## tetragonal Nb$_{7}$Pt (P4/mmm, tetragonal)
SG4 results
elastic constant C44: 70.76 GPa
Poisson's ratio (Hill average): 0.336
longitudinal speed of sound in a polycrystal: 5.447 km/s
transverse speed of sound in a polycrystal: 2.709 km/s
elastic Debye temperature: 351.1 K

## MgPb2SnSe2S2 (P2/m)
DFT-PBEsol results
formation energy: -0.7 eV per atom

## tetragonal CoRh$_{4}$Ti$_{5}$ (P4/mmm, tetragonal)
r2SCAN+rVV10 results
volume: 14 Å³ per atom

## orthorhombic K$_{2}$AuSb (Cmcm, orthorhombic)
DFT (LDA) results
volume: 31 Å³ per atom